Task: estimate the PBEsol result for intermetallic PtRhCo₈ (P2₁/m) (superlattice with a 2 + 2 repeat).
Answer: ρ 11.30 g/cm3, mean distance to the closest neighbouring atom 2.451 Å, lattice parameter along the a axis 5.635 Å, lattice constant b 3.559 Å, lattice parameter c 11.27 Å and β (conventional cell) 90.01 deg